Computed values

rev-vdW-DF2//r²SCAN+rVV10 gives MoCl5 adsorbed on Si-CH₃-terminated amorphous SiO₂ (4.1 groups per nm²) (1.45 nm² supercell) (remark: not checked against measurements; one patch of a glass that a learned potential made; the slab may have a lower form) an E_ads of the molecule (negative = bound) of -0.47 eV.